DFT results

Within optB88-vdW, Ta2Nb3W (Cm) (remark: doubtful: it includes the strain energy of another functional's geometry) is found to have a mixing enthalpy with respect to C2/m Ta5W and C2/m Nb5W of 4.383 meV/atom.